DFT results

crystal & case & functional & remark & shortest C–Si bond length [Å] & maximum bond distance r$_{max}$(C–Si) [Å] & substrate–adsorbate bond distance d(C–Ga) [Å] \\
\hline
bare 4H-SiC(11$\bar{2}$0) & surface C atom (bonded to 3 Si, and to Ga of the adsorbate; level with the adsorbate-free surface's top heavy atom) beside reacted GaMe3 (split into C2H6Ga (on C) and CH3 (on Si)), surface concentration Γ = 0.93 nm⁻² & r2SCAN+rVV10 & other products may be lower & 1.82 & 1.90 & 2.01 \\